## Co3GaAl2 intermetallic (P4/mmm)
r²SCAN results
V/N: 11 Å3/atom

## MnTi4N5 (manganese titanium nitride) (I4/mmm)
HSE06 results
theoretical bandgap: 0.0 eV

## kappa-aluminium oxide
r²SCAN results
modulus of rigidity (G): 117 GPa
Young's modulus: 298 GPa
Poisson's ratio (μ): 0.28
crystallographic density D_x: 3.77 g cm⁻³
bulk modulus −V(∂P/∂V): 222 GPa
universal anisotropic index: 0.13
experiment: density = 3.72 g/cm³ (κ); Al2O3 (R-3c): Young's modulus = 370 GPa (ceramic, 99.5% dense); Al2O3 (hexagonal, R-3c): Poisson's ratio = 0.26 (ceramic); Al2O3 (phase not stated): shear modulus = 165 GPa (ceramic), bulk modulus = 252.5 GPa (isothermal)

## Ca3Mn2N4 (calcium manganese nitride) (C2/m)
r²SCAN results
relative change in magnetic moment per unit volumetric strain, (dM/M)/(dV/V): 0.68
bulk modulus −V(∂P/∂V): 94.2 GPa

## Ca2TaPt3Si4 (P-4m2)
r²SCAN results
remark: metallic, and in good metals electrons carry most of the heat
ratio of bulk to shear moduli (K/G): 2.93
longitudinal acoustic velocity: 4.70 km s⁻¹
transverse speed of sound: 2.28 km s⁻¹
Debye sound velocity v_D: 2.56 km s⁻¹
characteristic Debye temperature Θ: 291 K
minimal lattice thermal conductivity (k_min): 0.75 W/(m·K)

## Ti3Pd2 intermetallic (P4/mmm)
r²SCAN results
remark: metallic, and in good metals electrons carry most of the heat
ratio of bulk to shear moduli (K/G): 2.72
longitudinal acoustic velocity: 5.49 km s⁻¹
transverse speed of sound: 2.73 km s⁻¹
Debye sound velocity v_D: 3.06 km s⁻¹
characteristic Debye temperature Θ: 363 K
minimal lattice thermal conductivity (k_min): 0.97 W/(m·K)

## Ca3YGa4 intermetallic (P4/mmm)
r²SCAN results
imaginary part of the interband dielectric function at 0.5 eV: 37
imaginary part of the interband dielectric function at 0.75 eV: 24
imaginary part of the interband dielectric function at 1 eV: 22
imaginary part of the interband dielectric function at 1.25 eV: 20
imaginary part of the interband dielectric function at 1.5 eV: 18
imaginary part of the interband dielectric function at 2 eV: 20

## BaCuF6 (barium copper fluoride) (R-3m)
r²SCAN results
unsigned quadrupole coupling constant (QCC) of Cu: 1.33 MHz
highest nuclear quadrupole resonance frequency of copper: 0.665 MHz
main component V_zz of the EFG tensor at F: 20.5 ×10²¹ V/m²
EFG asymmetry parameter η at the F site: 0.14

## Y2CaGe4O12 (Cmme)
r²SCAN results
O 2p orbital occupancy per atom: 5.0
O 2p-band center vs. VBM (occupied states): -2.24 eV

## SrCu2TiS4 (I222)
r²SCAN results
mean Sr Bader volume: 19.5 Å³
mean Cu Bader volume: 15.0 Å³
mean Ti Bader volume: 9.9 Å³
mean S Bader volume: 27.6 Å³

## Cu2C4N2H4SI2 (P-1)
r2SCAN+rVV10 results
effective mass of holes in a direction inclined at 3° to [101]: 1.6 m_0
effective mass of holes in a direction inclined at 12° to [1−1−1]: 4.1 m_0
hole effective mass at 17° from the normal to the ac plane: 13 m_0

## HfZn5 (Cmmm)
r²SCAN results
colour parameter L*: 78
redness (a*): 4
CIELAB b*: 4
chroma in the CIE L*a*b* colour space: 6